DFT results

compound; case; functional; remark; harmonic wavenumber [cm-1]
α-cristobalite SiO2(101) surface with 4.9 NH2/nm²; band of the rock of NH2 bonded to Hf and Si (one mode per cell) at the reacting site after the step N-H* + Hf(NEtMe)4 → N-Hf(NEtMe)3* + HNEtMe, 1.6 nm² cell; rev-vdW-DF2; "such values missed their lab check in r2SCAN+rVV10; one of several forms of this termination; the product may have lower forms; less sure, as it couples to atoms that were held"; 490